According to r²SCAN, SrSc2MgAu4 (space group R-3m) has an electrons per atom (filled shells, Sc 3d) of 2.0, a band centre from the Fermi level (filled shells, Sc 3d) of -2.25 eV, an electrons per atom (filled shells, Au 5d) of 9.7 and a band centre from the Fermi level (filled shells, Au 5d) of -5.01 eV.

At the r²SCAN level, LuNiPb (space group P-62m) shows an electrons per atom (filled shells, Lu 5d) of 2.2, a band centre from the Fermi level (filled shells, Lu 5d) of -2.58 eV, an electrons per atom (filled shells, Lu 4f) of 14, a band centre from the Fermi level (filled shells, Lu 4f) of -5.13 eV, an electrons per atom (filled shells, Ni 3d) of 8.9 and a band centre from the Fermi level (filled shells, Ni 3d) of -1.83 eV.

At the r²SCAN level, Ti<sub>2</sub>Ni<sub>2</sub>Pt<sub>2</sub>ZnAl (space group P-4m2) (remark: metallic, and in good metals electrons carry most of the heat) shows a bulk over shear modulus of 5.30, a longitudinal sound speed of 4.79 km/s, a transverse sound speed of 1.86 km/s, a mean sound speed of 2.11 km/s, a Debye temperature of 262 K and a minimum lattice thermal conductivity of 0.82 W/(m K).

According to r²SCAN, V6W2Al (space group C2/m) has a mean Bader charge (V) of 0.41 e, a mean Bader charge (W) of -1.44 e and a mean Bader charge (Al) of 0.45 e.

According to r2SCAN+U, RbFe(HPO<sub>3</sub>)<sub>2</sub> (space group P6<sub>3</sub>mc) has a Curie Weiss temperature of -54 K.

At the HSE06 level, Na<sub>3</sub>TmSc<sub>2</sub>Se<sub>6</sub> (space group C2/m) (remark: 4f levels left out) shows a theoretical least direct gap of 2.99 eV.

According to r²SCAN, RbBa<sub>2</sub>Mg<sub>2</sub>F<sub>9</sub> (space group R3m) has a hole mass (in the ab plane) of 8.3 m_e and a hole mass (along c) of 9.6 m_e.

At the r²SCAN level, Sr2CaRh2 (space group Immm) shows a nearest neighbours (Rh–Rh) of 2.63 Å, a nearest neighbours (Ca–Rh) of 2.90 Å and a nearest neighbours (Sr–Rh) of 3.18 Å.

According to r2SCAN+U, FeRh<sub>2</sub>IrO<sub>8</sub> (space group Cmmm) has a volume of 10.5 Å³/atom.

At the r²SCAN level, Mg<sub>2</sub>Ni<sub>6</sub>N (space group Fm-3m) shows a shear modulus of 60.7 GPa, a Young's modulus of 162 GPa, a Poisson ratio of 0.34, a density of 6.94 g/cm³, a hydrostatic bulk modulus of 167 GPa and a universal anisotropy index of 0.54.

According to r²SCAN, Ta<sub>2</sub>PtCu (space group Pmm2) has a permittivity at 633 nm (ε1) of 8.3 and a permittivity at 633 nm (ε2) of 22.

At the r2SCAN+rVV10 level, BaCoZnP (space group P4/nmm) shows a log moment slope with log volume of 2.44 and a hydrostatic bulk modulus of 51.9 GPa.